{"compound": "one Sn atom on a substrate-free 1T-SnS2 single layer with an isolated S vacancy in the upper atomic plane of S", "method": "RPBE on r2SCAN+rVV10 geometries", "remark": "not checked against measurements", "activation energy for passing through the sheet from above, starting from the landing site [eV]": 2.46, "energy barrier for penetration through the sheet from below, measured from the landing site [eV]": 2.51}